A sheet of Pb4SO3 was studied in LAK (remark: doubtful: it includes the strain energy of another functional's geometry), where its mixing enthalpy ΔH<sub>mix</sub> with respect to PbO and PbS in the same 2D structure equals 141.7 meV atom⁻¹.